crystal, case, theory, remark, N_s↑ − N_s↓ in the atom's PAW sphere [electrons], on-site p spin magnetisation within the PAW radius [electrons], d component of the site-projected spin magnetisation (PAW sphere) [electrons]
amorphous InGaZnO4 of low density (5.53 g/cm³), "In atom (neighbours O at 2.04, 2.06, 2.18, 2.29 and 2.56 Å; nearest metal Zn at 3.03 Å; 2.84 Å from the defect) at an O vacancy holding one H (charge 0; as H on metal; the missing O was bonded to 3 In and 1 Ga; nearest metals Ga at 1.9 Å, In at 2.3 Å, In at 2.5 Å, In at 2.8 Å and In at 2.9 Å)", LAK on r²SCAN geometries, a learned potential made the glass; this form is never the stable one in HSE06, 0.000, 0.002, 0.005